Formula & Space group & Functional & Remark & E$_{form}$ [eV atom⁻¹] \\
\hline
Pb3Nb2O8 & R-3m & DFT (LDA) & doubtful: it includes the strain energy of another functional's geometry & -2.1 \\
orthorhombic AgC$_{6}$F$_{5}$ & Cmcm & vdW-DF2 & doubtful: it includes the strain energy of another functional's geometry & -0.6 \\
tetragonal Ta$_{7}$Ru & I4/mmm & PET-OMat-S (machine-learned potential) & - & -0.1 \\
rhombohedral AgF$_{2}$H & R-3m & DFT-PBEsol & - & -1.3 \\
monoclinic Sr$_{2}$FeNbO$_{6}$ & C2/m & DFT-HSE06 & not the ground state; doubtful: it includes the strain energy of another functional's geometry & -2.7 \\
Ti2Hf2O7 & C2/m & MACE-MPA-0 (machine-learned potential) & - & -3.2 \\
tetragonal TlAu$_{2}$PO$_{4}$ & I-42m & BLYP & doubtful: it includes the strain energy of another functional's geometry & -0.9 \\
Li2GeSe3 & Cc & DFT-PBEsol & - & -0.8 \\